Simulation summary

| formula | space group | system | method | result |
|---|---|---|---|---|
| NbWB2 | #1 | P1 order with 60% unlike pairs | r²SCAN | D_calc 11.44 g/cm3; mean nearest-neighbor separation 2.108 angstrom; unit cell dimension a 5.545 angstrom; length of lattice vector b 5.549 angstrom; lattice constant c 6.462 angstrom |
| Mg2SOCl2 | #5 | - | HSE06+D3 | D_calc 2.446 g/cm3; mean nearest-neighbor separation 2.063 angstrom; unit cell dimension a 6.347 angstrom; length of lattice vector b 4.077 angstrom; lattice constant c 8.793 angstrom; angle between the a and c axes of the conventional cell 90.90 degrees |
| FeWP2 | #187 | - | r²SCAN | D_calc 9.601 g/cm3; mean nearest-neighbor separation 2.327 angstrom; unit cell dimension a 3.253 angstrom; lattice constant c 22.78 angstrom |
| Co2PdPt2 | #12 | - | GGA-PBEsol | D_calc 15.39 g/cm3; mean nearest-neighbor separation 2.565 angstrom; unit cell dimension a 8.797 angstrom; length of lattice vector b 2.676 angstrom; lattice constant c 6.520 angstrom; angle between the a and c axes of the conventional cell 120.3 degrees |
| Mg2Fe3In | #166 | - | GGA-PBEsol | D_calc 5.892 g/cm3; mean nearest-neighbor separation 2.642 angstrom; unit cell dimension a 4.955 angstrom; lattice constant c 13.16 angstrom; average nearest-neighbor distance at the 6-coordinate In site 2.619 angstrom |
| MnAu4Cd3 | I4/mmm | - | GGA-PBEsol | D_calc 13.86 g/cm3; mean nearest-neighbor separation 2.817 angstrom; unit cell dimension a 4.685 angstrom; lattice constant c 12.88 angstrom; mean first-shell distance ⟨R⟩ for the Cd site 2.999 angstrom |
| TiZr3S4Se4 | #156 | - | r2SCAN+D3(BJ) | D_calc 4.570 g/cm3; mean nearest-neighbor separation 2.537 angstrom; unit cell dimension a 7.337 angstrom; lattice constant c 5.968 angstrom; average nearest-neighbor distance at the 6-coordinate Ti site 2.519 angstrom |
| Fe3Cu3C2 | #155 | - | GGA-PBEsol | D_calc 7.928 g/cm3; mean nearest-neighbor separation 1.888 angstrom; unit cell dimension a 4.589 angstrom; lattice constant c 13.17 angstrom; average nearest-neighbor distance at the 2-coordinate Fe site 1.829 angstrom |
| LaSn2TaO6 | #225 | - | r²SCAN | D_calc 6.815 g/cm3; mean nearest-neighbor separation 2.226 angstrom; unit cell dimension a 8.603 angstrom; average nearest-neighbor distance at the 6-coordinate La site 2.324 angstrom |
| NiGaSe2 | #31 | - | r²SCAN | D_calc 5.682 g/cm3; mean nearest-neighbor separation 2.333 angstrom |
| Ga3SbAs2 | I-4m2 | - | r²SCAN | D_calc 5.378 g/cm3; mean nearest-neighbor separation 2.504 angstrom; unit cell dimension a 4.126 angstrom; lattice constant c 17.44 angstrom; average nearest-neighbor distance at the 4-coordinate Sb site 2.607 angstrom |
| MnNi3Co3Pt | #99 | - | GGA-PBEsol | D_calc 11.07 g/cm3; mean nearest-neighbor separation 2.448 angstrom; unit cell dimension a 3.578 angstrom; lattice constant c 7.065 angstrom; average nearest-neighbor distance at the 12-coordinate Ni site 2.502 angstrom |